DFT results

We ran r2SCAN+rVV10 on InRb₂CsBrCl₃ (space group Pm, no. 6) (remark: doubtful) and found that its hole mass (harmonic mean over directions) is 2.181 m_e.